Simulation summary

Task: estimate the HSE06 (partly with r2SCAN force constants) + T-matrix and Boltzmann transport result for Sn on C's site in C (Fd-3m) (neutral, 1e20 defects/cm³, 300 K, relaxation-time approximation) (remark: the same calculation in r2SCAN missed its lab check; from a small supercell, whose images affect the defect strongly).
Answer: phonon frequency (below which 50% of the heat is carried) 12 THz and phonon mean free path (below which 50% of the heat is carried) 130 nm

Q: What does ωB97M-V//ωB97X-D3(BJ) give for the gas-phase dissociation MoCl3(NMe2)⁻ → MoCl3 + NMe2⁻ (remark: not checked against measurements)?
A: The dissociation energy at 0 K is 4.57 eV.

Task: estimate the rev-vdW-DF2 result for HI adsorbed on Ru(0001), with a quarter layer of O in hcp hollows (2×2) (coverage 0.99 per nm², intact) (remark: at best metastable, as a reacted form is lower in r2SCAN+rVV10).
Answer: shortest bond from adsorbate I to surface Ru 2.73 Å

Q: What does rev-vdW-DF2//r2SCAN+rVV10 give for the removal of one surface atom as AgI(g) on initially clean Ag(111) after adsorption of 3.5 I atoms per nm² (0.86 nm² cell) (remark: not checked against measurements; an upper bound)?
A: The removal energy (at the easiest site found, with any ligands taken from the surface) is 3.34 eV.

Task: estimate the r2SCAN+rVV10//rev-vdW-DF2 result for Al(C2H5)3 adsorbed on Al-terminated θ-CuAl2(001) precovered with 1.1 dmap per nm² (1.83 nm² cell, dmap: 1-dimethylamino-2-propoxide) (remark: the same calculation in rev-vdW-DF2 missed its lab check on clean surfaces; it may split as it lands).
Answer: adsorption energy (negative if bound) -1.30 eV

Task: estimate the GGA-PBEsol result for an interstitial Mg atom (Mgᵢ) in germanium (Ge) (in the lowest form on its migration path) (remark: the same calculation in r2SCAN missed its lab check).
Answer: relaxation volume (charge +2, Fermi level at the valence band top) 20.1 Å³ and relaxation volume (charge +2, Fermi level at the conduction band bottom) 34.3 Å³

Q: What does r²SCAN give for an O atom (bonded to 3 In; 3.27 Å from the defect) at an O vacancy holding one H (charge +1; as H on metal; the missing O was bonded to 1 In, 1 Ga and 1 Zn; nearest metals Ga at 1.8 Å, In at 2.3 Å, Zn at 2.6 Å, Ga at 3.3 Å and Zn at 3.5 Å) in amorphous In-Ga-Zn oxide (In:Ga:Zn = 2:1:1) (remark: not checked against measurements; a learned potential made the glass; without the cell's charged background, about 0.2 eV higher per unit of positive charge; with the core hole its sign may differ)?
A: The initial-state O 1s binding-energy shift (relative to its element's mean in the defect-free film) is -0.33 eV and the initial-state O 1s binding-energy shift (relative to the same atom without the defect) is 0.19 eV.

Task: estimate the r2SCAN+rVV10 result for B_Al at the 180° domain wall parallel to (101̄0) in hexagonal wurtzite AlN (the zigzag inversion boundary IDB*, at +4% biaxial strain across the polar axis, charge 0, one defect per 94 Å² of wall) (remark: not checked against measurements).
Answer: binding energy to the wall (positive if they attract) 0.058 eV and size of its energy difference between the two domains 0.000 eV

Q: What does GGA-PBEsol give for rutile TiO2 with 2 Al for Ti and 1 O vacancy in 16 formula units (lowest arrangement found, (101) film strained 50% of the way to the lattice of RuO2, space group P1, the ideal rutile cell's axes, single domain at 0 K and fixed strain) (remark: the same calculation in r2SCAN+rVV10 missed its lab check; the rutile cell can't hold a distortion that may lower it; for one orientation of the dopants; seems to include a switch that may be irreversible; the cell is polar, so this may be a frozen ferroelectric's response; r2SCAN+rVV10 missed a lab check of how strain shifts anatase's soft mode; undoped rutile TiO2 comes out much too soft)?
A: The polarization induced by 1 MV/cm (normal to the film, in the softer sense) is 27.97 μC/cm² and the energy density stored at 1 MV/cm (normal to the film, in the softer sense) is 5.21 J/cm³.

Task: estimate the PBE0-D3(BJ)//ωB97X-D3(BJ) result for the reactant complex of the gas-phase oxidative addition Ir(acac)(CO) + CH3CH2I → Ir(C2H5)(acac)I(CO) (singlet; acac: acetylacetonate) (remark: not checked against measurements).
Answer: enthalpy at 298 K relative to the separated reactants -153.2 kJ/mol

Task: estimate the transition-state theory on RPBE//r2SCAN+rVV10 result for the etch step (*O)2SiF(OH) + HF(g) → (*O)2SiF2 + H2O(g) (HF replacing OH) on OH-covered amorphous SiO₂ (4.1 nm⁻²) (at a site where one Si atom starts bonded to F at 1.59, O at 1.59, O at 1.61, O at 1.63 Å, 1.45 nm² cell) (remark: r2SCAN+rVV10 missed its lab check on barriers; one patch of a glass that a learned potential made; one site of one small amorphous model; the reference surface relaxed to a lower form; the surface is metastable, as it has a lower form).
Answer: log10 of the rate of crossing the barrier in s⁻¹ (from the gas at 1 Torr, per free site, 25 °C) -11.0, log10 of the rate of crossing the barrier in s⁻¹ (from the gas at 1 Torr, per free site, 250 °C) -5.4, log10 of the rate of crossing the barrier in s⁻¹ (from the gas at 1 Torr, per free site, 600 °C) -2.3 and log10 of the rate constant of crossing the barrier in s⁻¹ (from the adsorbed state, 25 °C) -3.7

Task: estimate the CCSD(T)//ωB97X-D3(BJ) result for Sr atom loss on electron ionization of gas-phase Sr(O₂CH) (giving rearranged O₂CH⁺ + 2e⁻) (remark: not checked against measurements).
Answer: thermochemical threshold energy at 0 K 12.21 eV

Q: What does HSE06 on r2SCAN geometries give for the antiphase boundary on (110) in GaSb (F-43m) (under 2% tensile biaxial strain in the plane, repeated every 30 Å) (remark: not checked against measurements; the cell has little or no gap)?
A: The computed band gap narrowing is 0.132 eV, the valence band edge relative to the perfect crystal's is 0.130 eV, the conduction band edge relative to the perfect crystal's is -0.002 eV and the computed band gap without the fault is 0.364 eV.

Q: What does transition-state theory on r2SCAN+rVV10 give for HfCl4 adsorbed on a full inhibitor layer of (dimethylamino)dimethyl(octyl)silane (bound by SiMe2(nOct)(NMe2) → SiC11H26N* + CH3*; 1.3 per nm²) on bare W(110) (1.48 nm² cell, gas at 10 Pa) (remark: not checked against measurements; it binds more strongly between the inhibitors; rates may be too high at low temperature; with estimated vibrations)?
A: The log10 of the equilibrium fractional coverage by the intact molecule, ignoring reactions (250 °C) is -8.3.

Task: estimate the r²SCAN result for an O atom (bonded to 4 Ga; 2.31 Å from the defect) at interstitial H (charge -1; as H on metal; nearest metals Ga at 1.7 Å, Ga at 1.8 Å, Ga at 2.3 Å, Ga at 2.8 Å and In at 3.3 Å) in amorphous indium-gallium oxide (1:5 In:Ga) (remark: not checked against measurements; a learned potential made the glass; usually not the lowest form at this charge; without the cell's charged background, about 0.2 eV higher per unit of positive charge; with the core hole its sign may differ).
Answer: initial-state O 1s binding-energy shift (relative to its element's mean in the defect-free film) -0.34 eV and initial-state O 1s binding-energy shift (relative to the same atom without the defect) -0.06 eV

Task: estimate the r2SCAN-D4/SMD//B3LYP-D4 with no outer waters result for [Pb(H₂O)₆]²⁺ + C₃H₃N₂⁻ = [Pb(C₃H₄N₂)(OH)(H₂O)₂]⁺ + 3 H₂O (aqueous) (ligand, in any protonation state: pyrazole) (remark: the same calculation in ωB97M-V/SMD missed its lab check; the method's mean absolute error on like measurements is 8.8 log units).
Answer: log10 of the binding constant at 25 °C 15.7